Simulation summary

Compound; System; Method; Remark; ΔEB(Hf 4f) relative to HfF4 vapor (solid referred to the Fermi level, vapor to the vacuum level) [eV]
m-phase HfO2(001) film between TiN(111) contacts; "Hf atom (bonded to 5 O at 2.05 to 2.22 Å; 2.1 Å from the defect's centre; 2.8 Å into the monoclinic HfO2(001) from the electrode's outer plane) at an O vacancy (4.5 Å into the monoclinic HfO2(001) from the electrode's outer plane) in a stack"; r2SCAN ΔSCF; "atoms' shifts narrowly missed their lab check; one small model of the interface; a final state screened by an electron from the metal, up to 1 eV under the poorly screened one; the oxide's binding energies are probably too high"; -9.06
monoclinic HfO2(001) between Ti3AlC(001) electrodes; "Hf atom (bonded to 4 O at 1.98 to 2.47 Å, 1 Al at 2.97 Å and 1 Ti at 3.19 Å; 3.4 Å from the defect's centre; 2.6 Å into the monoclinic HfO2(001) from the electrode's outer plane) at F on O's site (2.7 Å into the monoclinic HfO2(001) from the electrode's outer plane) in a stack"; LAK ΔSCF on r2SCAN geometries; "atoms' shifts narrowly missed their lab check; one small model of the interface; atoms move off their sites; the stack's own moments are left out; a final state screened by an electron from the metal, up to 1 eV under the poorly screened one; the oxide's binding energies are probably too high"; -9.08